Calculated properties

* CdMg2Zn2S2Te3 (space group Cm): PET-OMAD-S+D3(BJ) (machine-learned potential) formation energy from the elements -0.67 eV/atom
* palladium ruthenium silicide PdRu7Si4 (space group I-42m): r2SCAN meta-GGA formation energy from the elements -0.20 eV/atom
* Sc2InYN4 (space group P4mm): PET-OMAD-S+D3(BJ) (machine-learned potential) formation energy from the elements -1.55 eV/atom
* barium iridium bromide BaIrBr6 (space group R-3m): HSE06 hybrid DFT formation energy from the elements -1.07 eV/atom
* HfZr2Pt3In3 intermetallic (space group Amm2): PET-OMAD-S (machine-learned potential) formation energy from the elements -0.80 eV/atom
* Ti6Al2P (space group P-62m): PET-OMat-S (machine-learned potential) formation energy from the elements -0.56 eV/atom
* FeAu intermetallic (space group P4/nmm): r2SCAN meta-GGA formation energy from the elements 0.04 eV/atom
* lead iridium fluoride PbIrF6 (space group R-3): HSE06 hybrid DFT formation energy from the elements -1.95 eV/atom
* Pt2Cu2Al (space group I4/mmm): MS0 (remark: doubtful: it includes the strain energy of another functional's geometry) formation energy from the elements -0.59 eV/atom
* Ag2In3Al3 intermetallic (space group R32): PET-OMAD-S (machine-learned potential) formation energy from the elements 0.13 eV/atom
* gallium aluminum antimonide Ga3AlSb4 (space group P3m1): DFT-LDA formation energy from the elements -0.15 eV/atom
* NbRuCuAl intermetallic (space group F-43m): DFT (PBEsol) formation energy from the elements -0.29 eV/atom